crystal	system	method	remark	thermodynamically stable charge state for all Fermi levels in the gap of amorphous Si3N4 [e]
Si dangling bond (backed by two N and one O) with B in place of the Si near the interface of SiO2 on Si3N4	0.7 Å into the amorphous Si3N4 from interface 2	r2SCAN	one site in one model; shallow levels aren't counted	0.00